Calculated properties

Q: What does DFT (PBEsol) give for a single Ga adatom on Ti(0001) (remark: the same calculation in r2SCAN+rVV10 missed its lab check on metal adatoms; the program warned about an electronic state)?
A: The adsorption energy relative to the free atom (negative = bound) is -3.661 eV.

Q: What does RPBE//r²SCAN+rVV10 give for the etch step (*N)2(*NH)SiF + HF(g) + H2O(g) → (*N)(*NH)SiF2 + *NH + H2O(g) (HF breaking the Si-N back bond (to *N), with H2O as the proton's relay) on amorphous Si3N4 with 4.3 F and 4.3 NH per nm² (at the Si that starts bonded to F at 1.59, N at 1.69, N at 1.80 and N at 1.84 Å, whose 1.80 Å bond breaks, 1.16 nm² cell) (remark: not checked against measurements; one patch of a glass that a learned potential made; one site of one small amorphous model; the surface is metastable, as it has a lower form)?
A: The pre-reaction coadsorption energy of the two molecules (negative values indicate binding) is -0.61 eV and the reaction energy from separated reactants to separated products at the most favorable site found is -1.72 eV.

Task: estimate the r2SCAN meta-GGA result for the 11 O atoms (those within 4 Å of the defect) at an O vacancy (charge +2; the missing O was bonded to 1 In and 2 Ga; nearest metals Ga at 2.0 Å, In at 2.6 Å, Zn at 2.8 Å, Ga at 2.8 Å and Ga at 3.2 Å) in amorphous InGaZnO4 of low density (5.24 g/cm³) (remark: not checked against measurements; a learned potential made the glass; includes a lasting rearrangement of the glass; without the cell's charged background, about 0.2 eV higher per unit of positive charge).
Answer: site-averaged initial-state O 1s CLBE shift relative to the same sites without the defect 0.08 eV

Q: What does r2SCAN meta-GGA give for rock salt AlN with Ga on 4.17% of the cation sites and Y on 4.17% of the cation sites (stress-free, one quasi-random Al44Ga2Y2N48 cell) (remark: the same calculation in r2SCAN+rVV10 missed its lab check)?
A: The ΔE vs. wurtzite (B4) is 397.6 meV per formula unit.

Q: What does r²SCAN on HSE06 geometries give for the Zn-Ca pair (Zn_Ga–Ca_Ga) in beta-Ga2O3 (C2/m) (charge -1, spin 1/2, on the Ga site with 4 O at a mean 1.84 Å and the Ga site with 6 O at a mean 2.00 Å, about C1 symmetry, nucleus: Ga with 4 O at 1.83 to 1.87 Å, 3.38 Å from the atom with the most spin) (remark: the isotropic part lacks core polarization; in a test radical the isotropic part was over 25% off the all-electron value)?
A: The gallium-69 contact hyperfine constant is -22.8 MHz and the ⁶⁹Ga anisotropic hyperfine parameter b (A∥ = a + 2b) is 0.54 MHz.

Q: What does TASK give for a V_O–N complex near the Al2O3/Al0.25Ga0.75N(0001) interface (interface 1 between Al0.25Ga0.75N (Ga face, (0001)) and amorphous Al2O3, 0.8 Å into the Al2O3) (remark: one site in one model; shallow levels aren't counted)?
A: The stable charge state q at EF = EV (Al0.25Ga0.75N) is 1 e and the thermodynamically stable charge state at EF = E_CBM in Al0.25Ga0.75N is -1 e.

Q: What does r²SCAN molecular dynamics give for a recoiling Si atom in Si2N2O (sinoite structure, axes c < b < a, bonded to 3 N and 1 O, 200-atom cell at 0 K, kicked along [-1 -0.34 0.94], 36° from pointing at a bonded neighbour, on a line that passes 0.9 Å from the N atom 3.8 Å ahead)?
A: The max. PKA displacement (E_PKA = 35.7 eV) is 6.66 Å.

Q: What does G0W0@ωB97X-D3(BJ)//ωB97X-D3(BJ) give for gaseous Fe(CO)3(thf) (name: tricarbonyl(tetrahydrofuran)iron) (remark: not checked against measurements)?
A: The electron binding energy of occupied level 13, numbered downward from the highest with degenerate levels taken together is 13.8 eV, the electron binding energy of occupied level 14, numbered downward from the highest with degenerate levels taken together is 14.8 eV, the electron binding energy of occupied level 15, numbered downward from the highest with degenerate levels taken together is 15.0 eV, the electron binding energy of occupied level 16, numbered downward from the highest with degenerate levels taken together is 15.1 eV, the electron binding energy of occupied level 17, numbered downward from the highest with degenerate levels taken together is 15.3 eV and the electron binding energy of occupied level 18, numbered downward from the highest with degenerate levels taken together is 15.6 eV.